| Crystal | Space group | System | Theory | VBM depth below vacuum [eV] |
|---|---|---|---|---|
| Cu2FeSnSe4 | I-42m | (001) surface | DFT-r2SCAN | 5.04 |